With transition-state theory on r2SCAN+rVV10 with PBEsol's prefactor, we obtain for a single Os adatom on Rh(111) (remark: this method missed its lab check on barriers; functionals disagree on its spin; the slab's magnetism may be an artefact) a k<sub>hop</sub> per path along the easiest direction (T = 25 °C) of 3.8e+08 s⁻¹, a k<sub>hop</sub> per path along the easiest direction (T = 100 °C) of 2.3e+09 s⁻¹, a k<sub>hop</sub> per path along the easiest direction (T = 250 °C) of 1.8e+10 s⁻¹ and a k<sub>hop</sub> per path along the easiest direction (T = 400 °C) of 5.8e+10 s⁻¹. With r2SCAN, we obtain for Bi at the Ti position (BiTi) in Ti<sub>5</sub>Si<sub>3</sub> (P6<sub>3</sub>/mcm) (most favorable crystallographically distinct site, rich conditions limited only by the pure elements or spontaneous vacancies, no other intermetallics or compounds included) (remark: not checked against measurements) a Bi impurity formation energy in the Ti-rich limit, referenced to bulk Bi of 3.65 eV and a Bi impurity formation energy in the Si-rich limit, referenced to bulk Bi of 2.35 eV. Calculations on an O atom (bonded to 2 In and 2 Zn; 2.81 Å from the defect) at an O vacancy (charge +2; the missing O was bonded to 3 Zn; nearest metals Zn at 2.1 Å, Zn at 2.2 Å, Zn at 2.8 Å, Zn at 2.8 Å and Zn at 3.2 Å) in amorphous In-Zn oxide (In:Zn = 1:2) with LAK on r2SCAN geometries (remark: such values missed their lab check; a learned potential made the glass) yield a ¹⁷O quadrupolar coupling constant C_Q of 4.60 MHz. Calculations on GaInSe<sub>3</sub> quintuple layer of α-In<sub>2</sub>Se<sub>3</sub> type (Se-In-Se-Ga-Se from the top) (reversed form (fourfold metal above) on the polar form's lattice, polar form being the one with its fourfold metal below) with r2SCAN+rVV10 (remark: not checked against measurements) yield a top of the valence band at 0.38 of the distance from Γ to M referred to the vacuum level above of -5.452 eV and a conduction band minimum at Γ relative to the top vacuum level of -3.988 eV. Calculations on an N atom (bonded to H, C and N) of intact adsorbed benzotriazole on bare Co(0001) slab (adsorption density 1.19 nm⁻²) with r2SCAN on r2SCAN+rVV10 geometries yield a Bader effective charge of nitrogen in the ground state of -0.91 e, a Q<sub>Bader</sub> of N (final state, incl. core-hole charge) of -1.01 e and a Bader electrons gained by the adsorbate upon core-hole creation (overestimates the charge transfer) of 0.87. With harmonic transition-state theory on optB88-vdW//rev-vdW-DF2, we obtain for dissociation of adsorbed cyclo[CH<sub>2</sub>CH<sub>2</sub>CH<sub>2</sub>CH<sub>2</sub>CH<sub>2</sub>CH<sub>2</sub>CHCH] into cyclo[CH<sub>2</sub>CH<sub>2</sub>CH<sub>2</sub>CHCH<sub>2</sub>CH<sub>2</sub>CHCH]* and H* on Pt(111) (remark: the same calculation in rev-vdW-DF2 missed its lab check on barriers) a log10 of the forward rate constant in s⁻¹ at 200 °C of 2.7, a log10 of the forward rate constant in s⁻¹ at 300 °C of 4.4, a log10 of the forward rate constant in s⁻¹ at 400 °C of 5.6, a log10 k<sub>b</sub> (s⁻¹ per site, unit coverages) at 300 °C of 4.8 and a log10 of the probability of reaction per surface impingement from the gas at 300 °C of 0.0. With HSE06+D3(BJ), we obtain for the H interstitial near the amorphous HfO<sub>2</sub>/monolayer WSe<sub>2</sub> interface (depth 0.4 Å in 1L-WSe<sub>2</sub> (from interface 2), 1 O neighbours at q = +1, 1 Hf neighbours at q = -1) (remark: one site in one model; one charge is only metastable; its depth differs with its charge; this method missed its lab check) a +1/0 transition energy above the valence-band top of single-layer WSe<sub>2</sub> of 3.46 eV, a (+1/0) transition level below the conduction band minimum of monolayer WSe<sub>2</sub> of -1.71 eV, a (+1/0) charge transition level above the VBM of amorphous HfO<sub>2</sub> of 5.75 eV, an E<sub>C</sub> − E<sub>t</sub> (+1/0, a-HfO<sub>2</sub>) of -0.19 eV, a +1/-1 transition energy above the valence-band top of single-layer WSe<sub>2</sub> of 2.10 eV and a (+1/-1) transition level below the conduction band minimum of monolayer WSe<sub>2</sub> of -0.35 eV. Calculations on the recoil ejection of H from the surface of H-terminated Ge(111) (one H per surface Ge atom) (primary knock-on atom H in the topmost position, 1 H–Ge bond to the slab, directed along the normal toward vacuum, 1.25 nm² cell, 0 K) with PBEsol on r2SCAN geometries (remark: the same calculation in r2SCAN missed its lab check on differences between elements' cohesive energies) yield a ΔE for removal of neutral H to infinity (all atoms frozen) of 3.15 eV. Calculations on CH<sub>2</sub>CN adsorbed on the (010) surface of NiSi with mixed Ni/Si termination (lattice parameters b < a < c) with r2SCAN+rVV10//rev-vdW-DF2 (remark: the same calculation in rev-vdW-DF2 missed its lab check) yield a ΔE<sub>f</sub> (vs. CH<sub>4</sub>(g), NH<sub>3</sub>(g), H<sub>2</sub>(g)) of 2.45 eV. Calculations on a single indium adatom supported on monolayer PtSe<sub>2</sub> in the 1T phase with rev-vdW-DF2 (remark: the same calculation in r2SCAN+rVV10 missed its lab check on barriers) yield a hopping diffusion barrier E<sub>hop</sub> along the lowest-barrier direction of 0.130 eV. Calculations on the reaction Ga-O + H2O → Ga-OH + H-O of one molecule with one Ga-O bond in amorphous InGaZnO4 (at one 1.84 Å bond picked as typical, with the attacked Ga bonded to 4 O, and the leaving O to 2 Ga and 1 Zn at angles of 115° and 122° to the bond) with PBE0-D3(BJ) on r2SCAN+rVV10 geometries (remark: barely checked against measurements; a learned potential made the glass; other bonds change too; probably about 0.2 eV too low, to judge by coupled cluster on molecules; the search is unsure in glasses with a metal; includes the molecule's move from another atom, where it may react more easily; the attacked bond doesn't fully break; a higher saddle may lie on the way) yield an energy barrier relative to the most stable pre-reaction complex at the bond of 1.18 eV. Calculations on Re migration by the vacancy mechanism in Ni (Fm-3m) (path: the lowest for long-range travel, on Ni's site, paired with a vacancy of Ni) with PBEsol (remark: a rival form or path lies close; the same calculation in RPBE missed its lab check) yield a lowest principal value of the migration dipole tensor, P<sub>saddle</sub> − ⟨P<sub>ground</sub>⟩ with the ground state averaged over its orientations (positive when it dilates the lattice) of -4.9 eV, a ΔP<sub>2</sub> (ΔP<sub>1</sub> ≤ ΔP<sub>2</sub> ≤ ΔP<sub>3</sub>), principal values of the saddle-point elastic dipole minus the orientation-averaged ground-state dipole, positive = expansive of -1.5 eV and a largest principal value of the saddle-point elastic dipole tensor relative to the orientationally averaged ground-state dipole tensor (positive for lattice expansion) of 6.6 eV.